First-principles data

At the hybrid DFT (HSE06) level, the BaWO4 (001) surface (P21/m, #11) (14.6 Å film) shows an electron affinity of 2.86 eV.
At the DFT-LDA level, the ZnInAsSe (11-20) surface (R3m, #160) (16.7 Å film) shows an electron affinity of 4.48 eV.
At the DFT (r2SCAN) level, the AgCuSnTe3 (010) surface (P21/m, #11) (6.4 Å film) shows an electron affinity of 4.82 eV.
According to DFT (PBEsol), the (010) surface of Tl2HfSe3 (P21/m) (4.0 Å film) has an electron affinity of 3.73 eV.
At the HISS level, the (110) surface of Ga2NP (Pmc21) (9.1 Å film) shows an electron affinity of 3.42 eV.
At the DFT-LDA level, the (100) surface of Tl2HgSiSe4 (I-42m) (11.9 Å film) shows an electron affinity of 4.64 eV.
At the r2SCAN+SOC level, the double perovskite Sr2YSbO6 (010) surface (11.7 Å film) shows an electron affinity of 2.93 eV.
At the DFT (r2SCAN) level, the ordered Cd0.8Zn0.2Se0.2Te0.8 (11-20) surface (R3m, #160) (6.7 Å film) shows an electron affinity of 3.69 eV.
At the hybrid DFT (HSE06) level, the LaCoO3 (001) surface (Pnma, #62) (10.8 Å film) (remark: doubtful) shows an electron affinity of 5.57 eV.
At the hybrid DFT (HSE06) level, the Ag2CrGaF8 (010) surface (Cmmm, #65) (7.6 Å film) shows an electron affinity of 4.05 eV.
According to hybrid DFT (HSE06), a (110)-oriented film of Cs2Rh2NiS4 (about 8 Å thick (on the ordered crystal's own axes), with Te for the outermost S) (remark: doubtful) has an electron affinity of 3.44 eV.
According to DFT (r2SCAN), the Ga3As2Sb (10-10) surface (P31m, #157) (6.2 Å film) has an electron affinity of 4.49 eV.